Calculated properties

Cd2Te3O8 [C2] by perturbation theory (r2SCAN) => electronic permittivity, as AMSET was given it 3.5
Li2PtAl3O6 [R-3m] by DFT-r2SCAN => ratio of the second-greatest to the greatest of the three principal plasma energies 1, share of sunlight that a flat surface absorbs 69 %, transmittance of daylight through a film 10 nm thick 83 %, plasmonic quality −ε1/ε2 at 633 nm 0.00, reflectance at 633 nm 14 %, contrast of the reflectance between polarisations at 633 nm 3 points